{"formula": "the gas-phase reaction HfEt → Hf + Et", "xc": "a collision-limit estimate on ωB97M-V//PBE0-D3(BJ)", "remark": "not checked against measurements; spin-orbit coupling is treated only roughly", "upper limit of log10 k∞ (k∞ in s⁻¹) at 200 °C": -8.4, "upper limit of log10 k∞ (k∞ in s⁻¹) at 300 °C": -4.1, "upper limit of log10 k∞ (k∞ in s⁻¹) at 400 °C": -1.1}
{"formula": "gas-phase reaction BH2I → BH2 + I", "xc": "a collision-limit estimate on ωB97M(2)//PBE0-D3(BJ)", "remark": "not checked against measurements", "upper limit of log10 k∞ (k∞ in s⁻¹) at 200 °C": -23.6, "upper limit of log10 k∞ (k∞ in s⁻¹) at 300 °C": -16.6, "upper limit of log10 k∞ (k∞ in s⁻¹) at 400 °C": -11.7}
{"formula": "gas-phase reaction MnCl(CO)5 → MnCl(CO)4 + CO", "xc": "a collision-limit estimate on PBE0-D3(BJ)", "remark": "not checked against measurements", "upper limit of log10 k∞ (k∞ in s⁻¹) at 200 °C": 5.5, "upper limit of log10 k∞ (k∞ in s⁻¹) at 300 °C": 7.7, "upper limit of log10 k∞ (k∞ in s⁻¹) at 400 °C": 9.3}
{"formula": "the gas-phase reaction WI2 → WI + I", "xc": "a collision-limit estimate on r2SCAN-D4//PBE0-D3(BJ)", "remark": "not checked against measurements", "upper limit of log10 k∞ (k∞ in s⁻¹) at 200 °C": -18.0, "upper limit of log10 k∞ (k∞ in s⁻¹) at 300 °C": -12.1, "upper limit of log10 k∞ (k∞ in s⁻¹) at 400 °C": -8.0}
{"formula": "gas-phase reaction GeCl3(NEt2) → GeCl3 + NEt2", "xc": "a collision-limit estimate on PBE0-D3(BJ)", "remark": "not checked against measurements", "upper limit of log10 k∞ (k∞ in s⁻¹) at 200 °C": -11.1, "upper limit of log10 k∞ (k∞ in s⁻¹) at 300 °C": -5.7, "upper limit of log10 k∞ (k∞ in s⁻¹) at 400 °C": -2.0}
{"formula": "gas-phase reaction Co(tBu-dad)2 → Co(tBu-dad) + tBu-dad", "case": "tBu-dad: 1,4-di-tert-butyl-1,4-diazabutadiene", "xc": "a collision-limit estimate on PBE0-D3(BJ)", "remark": "not checked against measurements; a ground state's spin is unsure", "upper limit of log10 k∞ (k∞ in s⁻¹) at 200 °C": -16.2, "upper limit of log10 k∞ (k∞ in s⁻¹) at 300 °C": -9.6, "upper limit of log10 k∞ (k∞ in s⁻¹) at 400 °C": -5.1}
{"formula": "gas-phase reaction WCl4(NH2)2 → WCl3(NH2)2 + Cl", "xc": "a collision-limit estimate on ωB97M(2)//PBE0-D3(BJ)", "remark": "not checked against measurements", "upper limit of log10 k∞ (k∞ in s⁻¹) at 200 °C": -5.7, "upper limit of log10 k∞ (k∞ in s⁻¹) at 300 °C": -1.6, "upper limit of log10 k∞ (k∞ in s⁻¹) at 400 °C": 1.2}
{"formula": "the gas-phase reaction PdI2 → PdI + I", "xc": "a collision-limit estimate on ωB97M(2)//PBE0-D3(BJ)", "remark": "not checked against measurements", "upper limit of log10 k∞ (k∞ in s⁻¹) at 200 °C": -3.5, "upper limit of log10 k∞ (k∞ in s⁻¹) at 300 °C": -0.1, "upper limit of log10 k∞ (k∞ in s⁻¹) at 400 °C": 2.3}